Computed values

We ran Boltzmann equation in r2SCAN+U on BeCr2O4 in Pnma and found that its wave-like tunneling fraction of the lattice thermal conductivity at 300 K from the Boltzmann transport equation with r2SCAN+U is 0.85 % and its average phonon linewidth-to-frequency ratio at 300 K from the Boltzmann transport equation with r2SCAN+U is 0.41 %.

When FeSO$_4$ in Pnma, orthorhombic is calculated with Boltzmann equation in r2SCAN+U, the wave-like tunneling fraction of the lattice thermal conductivity at 300 K from the Boltzmann transport equation with r2SCAN+U is 15.34 % and the mode-averaged phonon linewidth normalized by frequency at 300 K in r2SCAN with a Hubbard U correction is 3.1 %.

We ran Boltzmann equation in r2SCAN+U on MoGaO$_3$ in C2/c, monoclinic and found that its wave-like tunneling fraction of the lattice thermal conductivity at 300 K from the Boltzmann transport equation with r2SCAN+U is 2.62 % and its average phonon linewidth-to-frequency ratio at 300 K from the Boltzmann transport equation with r2SCAN+U is 1.07 %.

When Cu$_2$Ba$_2$O$_5$ in Pna2$_1$, orthorhombic is calculated with Boltzmann equation in r2SCAN+U, the wave-like tunneling fraction of the lattice thermal conductivity at 300 K from the Boltzmann transport equation with r2SCAN+U is 12.72 %, the κ$_L$,max/κ$_L$,min at 300 K from the r²SCAN+U phonon BTE is 1.23, the lattice thermal conductivity along the least conductive direction at 300 K (BTE, r2SCAN+U) is 2.10 W m-1 K-1, the average phonon linewidth-to-frequency ratio at 300 K from the Boltzmann transport equation with r2SCAN+U is 2.20 % and the r2SCAN+U direction-averaged lattice thermal conductivity κ$_L$ at 300 K is 2.32 W m-1 K-1.

When MoY$_2$O$_5$ in Pnma, orthorhombic is calculated with Boltzmann equation in r2SCAN+U, the wave-like tunneling fraction of the lattice thermal conductivity at 300 K from the Boltzmann transport equation with r2SCAN+U is 7.13 % and the mode-averaged phonon linewidth normalized by frequency at 300 K in r2SCAN with a Hubbard U correction is 1.6 %.

We ran Boltzmann equation in r2SCAN+U on V$_5$MgO$_{10}$ in P1, triclinic and found that its wave-like tunneling fraction of the lattice thermal conductivity at 300 K from the Boltzmann transport equation with r2SCAN+U is 19.51 % and its mode-averaged phonon linewidth normalized by frequency at 300 K in r2SCAN with a Hubbard U correction is 4.2 %.

We ran Boltzmann equation in r2SCAN+U on CaCu2O3 in Cmmm and found that its wave-like tunneling fraction of the lattice thermal conductivity at 300 K from the Boltzmann transport equation with r2SCAN+U is 7.51 % and its mode-averaged phonon linewidth normalized by frequency at 300 K in r2SCAN with a Hubbard U correction is 4.0 %.

When Mn$_2$Ba$_3$O$_8$ in R$\bar{3}$m, rhombohedral is calculated with Boltzmann equation in r2SCAN+U, the wave-like tunneling fraction of the lattice thermal conductivity at 300 K from the Boltzmann transport equation with r2SCAN+U is 31.71 % and the average phonon linewidth-to-frequency ratio at 300 K from the Boltzmann transport equation with r2SCAN+U is 7.18 %.

When Fe$_5$Cu$_2$Li$_5$O$_{12}$ in C2, monoclinic is calculated with Boltzmann equation in r2SCAN+U, the wave-like tunneling fraction of the lattice thermal conductivity at 300 K from the Boltzmann transport equation with r2SCAN+U is 13.46 % and the average phonon linewidth-to-frequency ratio at 300 K from the Boltzmann transport equation with r2SCAN+U is 3.04 %.

We ran Boltzmann equation in r2SCAN+U on NiGeF$_6$ in R$\bar{3}$, rhombohedral and found that its wave-like tunneling fraction of the lattice thermal conductivity at 300 K from the Boltzmann transport equation with r2SCAN+U is 3.31 % and its mode-averaged phonon linewidth normalized by frequency at 300 K in r2SCAN with a Hubbard U correction is 2.0 %.

We ran Boltzmann equation in r2SCAN+U+rVV10 on α-CuI$_2$O$_6$ and found that its wave-like tunneling fraction of the lattice thermal conductivity at 300 K from the Boltzmann transport equation with r2SCAN+U is 16.52 % and its vdW-corrected r2SCAN+U average fractional phonon linewidth at 300 K is 3.07 %.

When Mo$_2$MgLa$_4$O$_{12}$ in P$\bar{1}$, triclinic is calculated with Boltzmann equation in r2SCAN+U, the wave-like tunneling fraction of the lattice thermal conductivity at 300 K from the Boltzmann transport equation with r2SCAN+U is 18.16 % and the average phonon linewidth-to-frequency ratio at 300 K from the Boltzmann transport equation with r2SCAN+U is 4.00 %.

When Mn$_2$HgCuO$_6$ in C2/m, monoclinic is calculated with Boltzmann equation in r2SCAN+U, the wave-like tunneling fraction of the lattice thermal conductivity at 300 K from the Boltzmann transport equation with r2SCAN+U is 0.74 % and the mode-averaged phonon linewidth normalized by frequency at 300 K in r2SCAN with a Hubbard U correction is 1.0 %.

When orthorhombic CrYO$_3$ is calculated with Boltzmann equation in r2SCAN+U, the wave-like tunneling fraction of the lattice thermal conductivity at 300 K from the Boltzmann transport equation with r2SCAN+U is 3.93 % and the average phonon linewidth-to-frequency ratio at 300 K from the Boltzmann transport equation with r2SCAN+U is 1.37 %.

When Fe$_5$P$_4$O$_{16}$ in P$\bar{1}$, triclinic is calculated with Boltzmann equation in r2SCAN+U, the wave-like tunneling fraction of the lattice thermal conductivity at 300 K from the Boltzmann transport equation with r2SCAN+U is 21.55 % and the mode-averaged phonon linewidth normalized by frequency at 300 K in r2SCAN with a Hubbard U correction is 3.8 %.

We ran Boltzmann equation in r2SCAN+U on NiMnV4O12 in C2 and found that its wave-like tunneling fraction of the lattice thermal conductivity at 300 K from the Boltzmann transport equation with r2SCAN+U is 19.00 % and its average phonon linewidth-to-frequency ratio at 300 K from the Boltzmann transport equation with r2SCAN+U is 3.20 %.

We ran Boltzmann equation in r2SCAN+U on V4O5F7 in P1 and found that its wave-like tunneling fraction of the lattice thermal conductivity at 300 K from the Boltzmann transport equation with r2SCAN+U is 9.92 % and its average phonon linewidth-to-frequency ratio at 300 K from the Boltzmann transport equation with r2SCAN+U is 1.98 %.

When V$_4$LiO$_{10}$ in P1, triclinic is calculated with Boltzmann equation in r2SCAN+U, the wave-like tunneling fraction of the lattice thermal conductivity at 300 K from the Boltzmann transport equation with r2SCAN+U is 28.82 % and the average phonon linewidth-to-frequency ratio at 300 K from the Boltzmann transport equation with r2SCAN+U is 6.43 %.

We ran Boltzmann equation in r2SCAN+U on Cu2WO5 in C2/m and found that its wave-like tunneling fraction of the lattice thermal conductivity at 300 K from the Boltzmann transport equation with r2SCAN+U is 24.27 % and its average phonon linewidth-to-frequency ratio at 300 K from the Boltzmann transport equation with r2SCAN+U is 5.22 %.

When Li2NiMn3O8 in R-3m is calculated with Boltzmann equation in r2SCAN+U, the wave-like tunneling fraction of the lattice thermal conductivity at 300 K from the Boltzmann transport equation with r2SCAN+U is 1.00 % and the average phonon linewidth-to-frequency ratio at 300 K from the Boltzmann transport equation with r2SCAN+U is 0.60 %.

When V$_3$Cr$_2$Li$_5$O$_{10}$ in P$\bar{1}$, triclinic is calculated with Boltzmann equation in r2SCAN+U, the wave-like tunneling fraction of the lattice thermal conductivity at 300 K from the Boltzmann transport equation with r2SCAN+U is 6.16 % and the average phonon linewidth-to-frequency ratio at 300 K from the Boltzmann transport equation with r2SCAN+U is 1.61 %.

When Mn$_2$Co$_2$MgO$_8$ in Imm2, orthorhombic is calculated with Boltzmann equation in r2SCAN+U, the wave-like tunneling fraction of the lattice thermal conductivity at 300 K from the Boltzmann transport equation with r2SCAN+U is 0.43 % and the average phonon linewidth-to-frequency ratio at 300 K from the Boltzmann transport equation with r2SCAN+U is 0.43 %.

When CuFeO3 in R-3 is calculated with Boltzmann equation in r2SCAN+U, the wave-like tunneling fraction of the lattice thermal conductivity at 300 K from the Boltzmann transport equation with r2SCAN+U is 2.21 % and the average phonon linewidth-to-frequency ratio at 300 K from the Boltzmann transport equation with r2SCAN+U is 1.39 %.

When ferropseudobrookite (Ti$_2$FeO$_5$) is calculated with Boltzmann equation in r2SCAN+U, the wave-like tunneling fraction of the lattice thermal conductivity at 300 K from the Boltzmann transport equation with r2SCAN+U is 8.48 % and the average phonon linewidth-to-frequency ratio at 300 K from the Boltzmann transport equation with r2SCAN+U is 3.13 %.

When rock-salt CaO in Fm-3m is calculated with Boltzmann equation in r2SCAN+U+rVV10, the wave-like tunneling fraction of the lattice thermal conductivity at 300 K from the Boltzmann transport equation with r2SCAN+U is 0.49 %, the lattice thermal conductivity along the least conductive direction at 300 K (BTE, r2SCAN+U) is 31.83 W m-1 K-1, the κ$_L$,max/κ$_L$,min at 300 K from the r²SCAN+U phonon BTE is 1.00, the average phonon linewidth-to-frequency ratio at 300 K from the Boltzmann transport equation with r2SCAN+U is 1.35 % and the average lattice thermal conductivity at 300 K (dispersion-corrected r2SCAN+U) is 31.83 W m-1 K-1. Experimentally, it has a thermal conductivity of 13.9 W/(m K) (ceramic, pore-free).

When NiGeO$_3$ in R$\bar{3}$, rhombohedral is calculated with Boltzmann equation in r2SCAN+U, the wave-like tunneling fraction of the lattice thermal conductivity at 300 K from the Boltzmann transport equation with r2SCAN+U is 2.00 % and the average phonon linewidth-to-frequency ratio at 300 K from the Boltzmann transport equation with r2SCAN+U is 1.20 %.

When Ni$_2$SiO$_4$ olivine is calculated with Boltzmann equation in r2SCAN+U, the wave-like tunneling fraction of the lattice thermal conductivity at 300 K from the Boltzmann transport equation with r2SCAN+U is 3.04 % and the average phonon linewidth-to-frequency ratio at 300 K from the Boltzmann transport equation with r2SCAN+U is 1.27 %.

When CuCrO2 in R-3m is calculated with Boltzmann equation in r2SCAN+U, the wave-like tunneling fraction of the lattice thermal conductivity at 300 K from the Boltzmann transport equation with r2SCAN+U is 0.22 % and the average phonon linewidth-to-frequency ratio at 300 K from the Boltzmann transport equation with r2SCAN+U is 0.89 %.

We ran Boltzmann equation in r2SCAN+U on CaV$_2$As$_2$O$_8$F$_2$ in C2, monoclinic and found that its wave-like tunneling fraction of the lattice thermal conductivity at 300 K from the Boltzmann transport equation with r2SCAN+U is 16.34 % and its average phonon linewidth-to-frequency ratio at 300 K from the Boltzmann transport equation with r2SCAN+U is 2.56 %.

When VZrO$_4$ in P2/c, monoclinic is calculated with Boltzmann equation in r2SCAN+U, the wave-like tunneling fraction of the lattice thermal conductivity at 300 K from the Boltzmann transport equation with r2SCAN+U is 5.77 % and the mode-averaged phonon linewidth normalized by frequency at 300 K in r2SCAN with a Hubbard U correction is 1.8 %.

We ran Boltzmann equation in r2SCAN+U on MnAs$_2$O$_6$ in P$\bar{3}$1m, trigonal and found that its wave-like tunneling fraction of the lattice thermal conductivity at 300 K from the Boltzmann transport equation with r2SCAN+U is 2.00 % and its average phonon linewidth-to-frequency ratio at 300 K from the Boltzmann transport equation with r2SCAN+U is 1.02 %.

When rhombohedral CuLaO$_3$ is calculated with Boltzmann equation in r2SCAN+U, the wave-like tunneling fraction of the lattice thermal conductivity at 300 K from the Boltzmann transport equation with r2SCAN+U is 12.20 % and the average phonon linewidth-to-frequency ratio at 300 K from the Boltzmann transport equation with r2SCAN+U is 3.21 %.